Computed values

## Mg (Im-3m)
r2SCAN+D3(BJ) results
incompressibility: 41 GPa
experiment: Mg (hexagonal, P63/mmc): bulk modulus 36.9 GPa (single crystal, 0 K, Reuss value from single-crystal elastic constants)